Computed values

| compound | symmetry | method | electrons per atom (filled shells, Tl 6s) | band centre from the valence band top (filled shells, Tl 6s) [eV] | electrons per atom (filled shells, Tl 6p) | electrons per atom (filled shells, Np 6d) | electrons per atom (filled shells, Np 5f) | band centre from the valence band top (filled shells, Np 5f) [eV] |
|---|---|---|---|---|---|---|---|---|
| Tl3Ca2NpSe6 | C2/m | r2SCAN+rVV10 | 1.9 | -4.48 | 1.0 | 2.6 | 3.9 | -1.30 |